First-principles data

Formula & Symmetry & Case & Method & Energy of formation [eV/atom] \\
\hline
KNi$_{2}$Te$_{2}$ & #139 & spin-unpolarized & r²SCAN+rVV10 & -0.4 \\